Calculated properties

Crystal & Symmetry & System & Theory & Remark & Result \\
\hline
reaction HfF(OH)₃(g) + e⁻ → Hf(OH)₃⁺(g) + F⁻(g) + e⁻ & - & - & B2GP-PLYP-D3(BJ)//ωB97X-D3(BJ) & not checked against measurements & thermochemical threshold at 0 K 9.98 eV \\
niobium phosphide & I4₁md & free-standing wire, 0.78 nm across and running along [100],, 10 atoms/cell, cell formula Nb₅P₅ & r2SCAN & - & average relaxation-induced bond strain with respect to the ideal as-cut geometry -0.5 %; largest center-to-center distance between atoms across the nanowire 7.3 angstrom \\
perovskite modification of CdSnO₃ & - & space group Pnma, zero stress, pseudocubic axes with a ≤ b ≤ c & LDA & the same calculation in r2SCAN+rVV10 missed its lab check & polar soft-mode frequency ωSM along a 86 1/cm; frequency of the soft mode polarized along b 86 1/cm; soft-mode frequency (E ∥ c) 38 1/cm; Δε_soft/ε_ion along a 0.11; relative contribution of the soft mode to the lattice dielectric constant along b 0.11; ratio of the soft-mode dielectric strength to the ionic permittivity along c 0.92 \\
amorphous InGaZnO4 (cooled at 3 K/ps) & - & Ga atom (bonded to 4 O; 3.62 Å from the defect) at an O vacancy (charge +2; the missing O was bonded to 1 Ga and 2 Zn; nearest metals Ga at 2.0 Å, Zn at 2.1 Å, Zn at 2.7 Å, Ga at 3.1 Å and Ga at 3.1 Å) & HSE06 on r2SCAN geometries & such values missed their lab check; a learned potential made the glass; the structure isn't a minimum in HSE06; includes a lasting rearrangement of the glass & C_Q (e²qQ/h) of ⁷¹Ga -22.8 MHz \\
In-Lu co-doped wurtzite AlN with 8.33% In and 8.33% Lu on the cation sites & - & zero external stress, random alloy modelled by one Al₄₀In₄Lu₄N₄₈ SQS & r2SCAN+rVV10 & - & CN_eff(Al) 4.0; mean bond length at Al sites 1.902 angstrom; CN_eff(In) 4.0; mean bond length at In sites 2.124 angstrom; CN_eff(Lu) 4.0; mean bond length at Lu sites 2.141 angstrom \\
W(100) with one top-layer W atom replaced by C & - & C does not stay on-site when relaxed & rev-vdW-DF2 & metastable, as the impurity lies lower away from the site & C height above the topmost atoms of the clean surface -1.02 angstrom; shift of C from its lattice site 1.05 angstrom; r(C–nearest W) 2.18 angstrom; atoms-in-molecules (AIM) charge of carbon -1.38 e; maximum host-atom displacement 0.48 angstrom \\
P at the Se site of monolayer GeSe in its puckered, phosphorene-type phase (free-standing) & - & - & dielectric-dependent range-separated hybrid r2SCAN & depends on the cell's size; such values missed their lab check & trap level Et − Ev (+1/0) 0.24 eV; trap depth Ec − Et (+1/0) 2.42 eV; vacuum-aligned ε(+1/0) -5.28 eV \\
amorphous In-Ga-Zn oxide (In:Ga:Zn = 1:1:2) & - & O atom (neighbours Zn at 2.03 Å (which has 4 O), Zn at 2.11 Å (4 O), In at 2.11 Å (6 O), In at 2.32 Å (6 O)), defect-free, quenched sample 4, 1 eV broadening, energy scale calibrated to ZnO's measured peak & r2SCAN with a full core hole & such values missed their lab check; a learned potential made the glass & oxygen K-edge XAS onset (0.25 Mb cross-section threshold) 531.49 eV; E_centroid (O K-edge XAS, 528–548 eV) 538.11 eV; 1st peak energy in O K-XANES (of 4 peaks) 533.4 eV; E_peak (O K-edge XAS, 2nd of 4 peaks) 536.9 eV; position of the 3rd of 4 oxygen K-edge X-ray absorption peaks 540.1 eV; location of the 4th of 4 maxima in the O K-edge absorption cross-section 545.6 eV \\